First-principles data

According to r2SCAN, WRePt2 [Pmm2, no. 25] has an atomic volume of 15 A^3/atom.
According to r2SCAN, Li2GaAlSi4As8 [P-4, no. 81] has a calculated E_gap of 1.1 eV.
At the HSE06 with spin-orbit coupling where it matters, at 300 K level, BeGeN2 [Pmc2_1, no. 26] shows a density of states effective mass for electrons m_de with the HSE06 hybrid functional of 0.31 m₀.
According to r²SCAN+U+rVV10, Mn23V2O50 [R-3] has an exfoliation energy normalised by in-plane area of 8.3 meV/Å².